Compound; Space group; Theory; Average volume per atom [A^3/atom]
Al6N5As; R3; PBEsol; 12.0